First-principles data

B1 S5 Ta4 (C2/m) by r²SCAN+rVV10 -> bulk modulus 100 GPa
As2 Ca3 Ni6 Sb4 (Immm) by DFT (r2SCAN) -> bulk modulus 85 GPa
CdGa2SnN4 (I-42m) by DFT (r2SCAN) -> bulk modulus 163 GPa
Ge3 Y1 (Cmcm) by r²SCAN+rVV10 -> bulk modulus 83 GPa
I3 Li1 Mn1 (R-3) by r²SCAN+U -> bulk modulus 22 GPa
Cd2 Mg1 Te3 (Cc) by r²SCAN+rVV10 -> bulk modulus 41 GPa
Al2 S3 (R-3m) by r²SCAN+D4 -> bulk modulus 45 GPa
C2 Mg1 O6 Sr1 (R-3c) by DFT (r2SCAN) -> bulk modulus 90 GPa
Cu6 Mn1 Se8 W1 (P-4m2) by r²SCAN+rVV10 -> bulk modulus 40 GPa
P3 S1 Tb4 (I4/mmm) by r²SCAN+rVV10 -> bulk modulus 98 GPa
La4 N5 Y1 (I4/m) by DFT (r2SCAN) -> bulk modulus 134 GPa
Ca1 Ge3 Ir1 (I4mm) by DFT (r2SCAN) -> bulk modulus 99 GPa
In1 Se6 Y3 (Cmc2_1) by r²SCAN+rVV10 -> bulk modulus 58 GPa
Co1 Nb4 Te4 (Pbam) by r²SCAN+rVV10 -> bulk modulus 28 GPa
Al15 As8 Bi8 Rh1 (C2) by r²SCAN+rVV10 -> bulk modulus 59 GPa
CaAl2O4 (Cmcm) by DFT (r2SCAN) -> bulk modulus 199 GPa